DFT results

With PW91, we obtain for TaTiGe2 (Cmmm) a mean density of states in a window of roughly ±0.2 eV centred on EF of 0.507 states/eV per atom and an average Fermi velocity of 4.442 10⁵ m/s. Calculations on Pd3CoGeSi3 (Pm) (+2% biaxial strain in the (001) plane, other dimensions held) with LDA yield a mean density of states in a window of roughly ±0.2 eV centred on EF of 0.292 states/eV per atom, a strain energy per atom of 13.23 meV atom⁻¹ and an average in-plane stress (σxx + σyy)/2 (tensile > 0) of 7.329 GPa. With LDA, we obtain for MnP-type IrSi (Pnma) (at 10 GPa) a mean density of states in a window of roughly ±0.2 eV centred on EF of 0.351 states/eV per atom. Calculations on TiTa2C3 (P-3m1) with LDA yield a mean density of states in a window of roughly ±0.2 eV centred on EF of 0.317 states/eV per atom. With PBE, we obtain for MoTaC2 (P4/mmm) (+1% uniaxial strain along [110]) a mean density of states in a window of roughly ±0.2 eV centred on EF of 0.474 states/eV per atom, a strain energy per atom of 2.024 meV atom⁻¹ and a uniaxial tensile stress (negative in compression) of 6.101 GPa. With PBEsol, we obtain for Zn3CuNi2 (P4/mmm) (+2% biaxial strain in the (110) plane) a mean density of states in a window of roughly ±0.2 eV centred on EF of 0.354 states/eV per atom, a strain energy per atom of 5.636 meV atom⁻¹ and an average in-plane stress (σxx + σyy)/2 (tensile > 0) of 3.547 GPa. Calculations on SnCdSSe (P4/mmm) (at 3 GPa) with PBE yield a mean density of states in a window of roughly ±0.2 eV centred on EF of 0.183 states/eV per atom and an average Fermi velocity of 7.427 10⁵ m/s. With PBEsol, we obtain for Zr2Ga3Al3 (I-4m2) (+1.6% biaxial strain in the (001) plane, other dimensions held) a mean density of states in a window of roughly ±0.2 eV centred on EF of 0.276 states/eV per atom, a strain energy per atom of 6.867 meV atom⁻¹ and an average in-plane stress (σxx + σyy)/2 (tensile > 0) of 4.058 GPa.